Simulation summary

TlCa2TaO6 (R3) by r2SCAN + spin-orbit coupling => SOC-induced valence-band spin splitting 50 meV, conduction-electron spin splitting 0.00 meV, k-linear conduction-band spin-splitting coefficient 0.12 eV Å
ScZr2Bi (Cmcm, No. 63) by r2SCAN => 44 component of the elastic stiffness tensor in Voigt notation 32.3 GPa, 55 component of the elastic stiffness tensor in Voigt notation 66.4 GPa, 66 component of the elastic stiffness tensor in Voigt notation 33.6 GPa
Ti3AsN (Cmcm, No. 63) by r2SCAN => Re(ε) at 633 nm -2.1, imaginary relative permittivity (2nk) at 633 nm 21
Ba3Mg (P4/mmm) by r2SCAN => L* (CIELAB colour) 75, a* 4, color parameter b* 4, C*ab 6
La5Ru2Pt (I4/mcm, No. 140) by r2SCAN => formation energy from the elements -0.51 eV/atom
SrGdCoO4 (I4mm, No. 107) by r2SCAN+U => net spin moment 0.00 μB/atom
HfRh4Zn2Ga (P4/mmm, No. 123) by r2SCAN => Re(ε) at 633 nm 7.2, imaginary relative permittivity (2nk) at 633 nm 18
Sr3Y3MgS8 (R-3m, No. 166) by r2SCAN+rVV10 => dNN(Mg–S) 2.68 Å, dNN(Y–S) 2.75 Å, dNN(Sr–S) 2.93 Å
YMg4Ru (Cmmm, No. 65) by r2SCAN => DOS(EF) 0.45 per eV per atom
LaMg5P4 (P-3m1, No. 164) by r2SCAN => formation energy from the elements -0.97 eV/atom
Sm3GaO6 (Cmc2_1, No. 36) by r2SCAN => 44 component of the elastic stiffness tensor in Voigt notation 56.8 GPa, 55 component of the elastic stiffness tensor in Voigt notation 48.6 GPa, 66 component of the elastic stiffness tensor in Voigt notation 47.9 GPa
OsCl4F2 (P-1, No. 2) by r2SCAN+rVV10 => average Os Bader charge 2.15 e, average Cl Bader charge -0.26 e, average F Bader charge -0.56 e
La6FeSn2 (Fm-3m, No. 225) by r2SCAN => density of states at the Fermi energy including spin-orbit interaction 0.66 per eV per atom
VMn2As4 (C2/m, No. 12) by r2SCAN => DOS(EF) 0.28 per eV per atom
Na2RhO2F (P-3m1) by HSE06 => computed smallest valence-to-conduction band separation at the same k-point 3.49 eV, computed energy gap including spin-orbit interaction 3.34 eV
Pb3MnBr8 (C222, No. 21) by r2SCAN+U+rVV10 => computed bandgap energy 2.52 eV
CaY2ZrO6 (R3, No. 146) by r2SCAN => dE_g/dP 9.7 meV/GPa, computed volumetric deformation potential of the energy gap -1.32 eV, bulk modulus 136 GPa
Co3Ge2 (Cmcm, No. 63) by r2SCAN => 3d-projected electron count per Co site in the occupied bands 7.9, occupied Co 3d band center relative to the Fermi level -1.82 eV, 4s-projected electron count per Ge site in the occupied bands 1.5, occupied Ge 4s band center relative to the Fermi level -9.29 eV, 4p-projected electron count per Ge site in the occupied bands 3.0, occupied Ge 4p band center relative to the Fermi level -3.93 eV
CoNiCuAl (F-43m, No. 216) by r2SCAN => dNN(Co–Al) 2.46 Å, dNN(Co–Cu) 2.46 Å, dNN(Ni–Cu) 2.46 Å
TaTe2 (R-3m, No. 166) by r2SCAN+rVV10 => formation energy from the elements -0.39 eV/atom
La3Cu3Ga (Cmcm, No. 63) by r2SCAN => plasma frequency ωp 2.51 eV, rms Fermi velocity ⟨v_F²⟩^(1/2) 2.49 ×10⁵ m/s, ρλ 21.8 ×10⁻¹⁶ Ω m², minimum plasma frequency 2.20 eV, maximum Drude plasma frequency 2.84 eV, ρλ along the most favorable axis 17.8 ×10⁻¹⁶ Ω m²
AgGe2SbTe4 (Fmm2, No. 42) by r2SCAN+rVV10 => ρ 6.63 g/cc
Ce2PdPtP2 (P-6m2) by HSE06 => computed bandgap energy 0.00 eV
Cs3Cu2CdBr9 (P-3m1, No. 164) by r2SCAN+rVV10 => net spin moment 0.00 μB/atom